Simulation summary

According to r2SCAN on HSE06 geometries, Be on Si's site next to S on C's site in 4H-SiC [P63mc] (4H polytype, charge +1, spin 1/2, on the hexagonal site of Si and the quasi-cubic site of C, about C1 symmetry, nucleus: C with 4 Si at 1.88 to 1.90 Å, 2.97 Å from the atom with the most spin) has a net spin on the atom (in its Voronoi cell) of 0.069 electrons.
At the HSE06 hybrid DFT level, F on O's site next to Zr on La's site in hexagonal La2O3 [P-3m1] (charge -1, spin 1/2, on the O site with 6 La at a mean 2.73 Å, about C1 symmetry, nucleus: La with 6 O at 2.35 to 2.93 Å and 1 F at 2.77 Å, with the most spin) (remark: the cell is far too small for this state) shows a net spin on the atom (in its Voronoi cell) of 0.118 electrons, a net s spin on the atom (in its PAW sphere) of 0.001 electrons, a net p spin on the atom (in its PAW sphere) of 0.005 electrons, a net d spin on the atom (in its PAW sphere) of 0.044 electrons and a net f spin on the atom (in its PAW sphere) of 0.011 electrons.
At the PBEsol on HSE06 geometries level, the Pt<sub>Si</sub>-Se<sub>Si</sub> associate in c-Si (charge +1, spin 1/2, about C1 symmetry, nucleus: Pt with 3 Si at 2.32 to 2.34 Å and 1 Se at 2.52 Å, part of the defect and with the most spin) (remark: sensitive to the k-mesh) shows a net spin on the atom (in its Voronoi cell) of 0.118 electrons.
According to HSE06 hybrid DFT, La on Hf's site next to Nb on Hf's site in monoclinic HfO2 [P21/c] (charge +1, spin 1/2, about C1 symmetry, nucleus: Hf with 7 O at 2.03 to 2.28 Å, 2.21 Å from the atom with the most spin) has a net spin on the atom (in its Voronoi cell) of 0.004 electrons, a net p spin on the atom (in its PAW sphere) of 0.001 electrons and a net d spin on the atom (in its PAW sphere) of 0.002 electrons.